Calculated properties

Be2SiP2Se (I-4m2) was studied in r2SCANh, where its magnetic moment per atom equals 0.00 Bohr magnetons per atom. Within r2SCAN+rVV10, BeGeN2 (Pmc21) is found to have a mean atomic volume of 9.1 A^3/atom. Be2GeTe3 (R3m) was studied in r2SCAN+rVV10, where its E_f equals -0.28 eV per atom. hcp aluminium was studied in r2SCAN, where its ratio of the second-largest to the largest principal plasma energy equals 0.93, its flat-surface absorptance averaged over the solar spectrum equals 7 %, its visible light transmission (VLT) at 200 nm film thickness equals 0.00 %, its plasmonic quality factor −ε1/ε2 at 555 nm equals 4.17, its optical reflectivity at a wavelength of 555 nm equals 94 % and its reflectivity difference ΔR between polarisations at λ = 555 nm equals 1 points. Ge4SiO4TeSe5 (C2) was studied in r2SCAN, where its magnetic moment per atom equals 0.00 Bohr magnetons per atom. Ta2VN3 (P-62m) was studied in r2SCAN, where its calculated energy band gap equals 0.00 eV. Within r2SCAN+rVV10, an AgPbF3(121) slab (Pnma) (remark: perhaps lowered by a distortion) is found to have a surface energy σ of 0.26 J/m^2. Nb2GaSi3 (Amm2) was studied in r2SCAN, where its volumetric mass density equals 6.20 g/cm^3, its cohesive energy Ec equals 5.38 eV per atom and its Fermi-level density of states equals 0.307 per eV per atom. NbO-type tungsten mononitride (spin-orbit: if heavy) was studied in the Boltzmann equation for a metal (on r2SCAN's electron-phonon coupling, with PBEsol's spin-orbit correction), where its phonon-limited electrical resistivity at 300 K equals 21.72 uOhm cm, its phonon-limited resistivity at 300 K along the most conductive direction (r2SCAN, with any spin-orbit correction) equals 21.72 uOhm cm, its r2SCAN electrical resistivity anisotropy ratio (max/min, including any SOC correction) equals 1.00, its electron mean free path λ at 300 K (r2SCAN, with any SOC correction) equals 5.6 nm, its Drude relaxation time at 300 K (r2SCAN, with any spin-orbit correction) equals 7.7 fs and its electrical resistivity of a square nanowire 8 nm wide at 300 K (r2SCAN, with any SOC correction) equals 36.7 uOhm cm. Li3Pd4Be16Al (P-43m) was studied in r2SCAN, where its compression modulus equals 127 GPa. NaNi4O5 (R-3m) was studied in r2SCAN, where its shear modulus μ equals 83 GPa and its tensile modulus equals 214 GPa. lithium metathiogermanate (Imm2) was studied in r2SCAN+rVV10, where its mean atomic volume equals 19.8 A^3/atom. Within AMSET (on r2SCAN's bands), HgCd3Ga4As4S4 (Pm) (wavelength: 530, thickness: 600, diameter: 10, bias: 0.5, gap: HSE06, bands: semilocal) is found to have a photodiode electron mobility μn of 954.0 cm²/(V s) and a mobility μp of holes in the photodiode material of 147.6 cm²/(V s). Within r2SCAN, BaPbAl4O8 (Ama2) is found to have a shear modulus μ of 41 GPa and a tensile modulus of 104 GPa. Within r2SCAN, Ag2BeGeTe4 (I-4) is found to have an E_f of -0.19 eV per atom. Within HSE06, ZnIn(AsO4)F2 (Pna21) is found to have a position of the strongest Raman peak above 50 cm⁻¹ (HSE06) of 853 cm⁻¹, a HSE06 Raman efficiency of the most intense line above 50 cm⁻¹ of 72.4 10⁻⁹ per cm and steradian, a total Raman scattering efficiency above 50 cm⁻¹ (HSE06, LO modes excluded) of 287.2 10⁻⁹ per cm and steradian, an area of the most intense Raman band as a percentage of the total spectral area (HSE06) of 25 % and a HSE06 maximum zone-center phonon frequency without the non-analytical term correction of 872 cm⁻¹.